According to rev-vdW-DF2 on r2SCAN+rVV10 geometries, one Ne atom in compacted SiO₂ glass (bottleneck of one cell, d(center–nearest atom) = 1.93 Å in the unperturbed host, guest–host d_min = 2.20 Å for Ne···O) (remark: not checked against measurements; the glass is a bond-switching model) has an ETS − E_gas for permeation (TS: highest point of the easiest path through the glass, gas: free-gas reference state) of 1.42 eV and an ETS − E_min for diffusion (TS: highest point of the easiest path through the glass, min: lowest-energy site) of 1.36 eV.